Simulation summary

Task: estimate the ωB97X-D3(BJ) result for gaseous SnH3(NiPr2)⁻ (doublet, anion of: (diisopropylamido)trihydridotin) (remark: the ion is at best metastable).
Answer: θ_max(H–Sn–N) 167 degrees